yttrium scandium gallium nitride (YSc2GaN4) (space group R3m) was studied in DFT-HSE06, where its computed band gap equals 1.50 eV.
Within DFT-HSE06, Li2Ta2SeS3 (space group P3m1) (+1.5% uniaxial strain along [1-100], other dimensions held) is found to have a computed band gap of 1.09 eV.
intermetallic Nb2Sn (space group Fmmm) was studied in TM, where its computed band gap equals 0.00 eV.
Within BLYP, CrFePd8Au2 (space group Fmmm) (remark: not the ground state) is found to have a computed band gap of 0.00 eV.
Within PBE0, In2SbBi (space group P-4m2) (remark: doubtful: the run may have ended in a false, metastable or unconverged electronic or spin state) is found to have a computed band gap of 0.00 eV.
BFCl2 (space group Cmcm) (at p = 1.5 GPa) was studied in HSE06+D3, where its computed band gap equals 6.75 eV.
ordered In0.2Al0.8P (space group Imm2) was studied in r²SCANh, where its computed band gap equals 2.22 eV.
Within vdW-DF-cx, hafnium tin zirconium selenide (Hf2SnZrSe8) (space group P3m1) is found to have a computed band gap of 0.32 eV.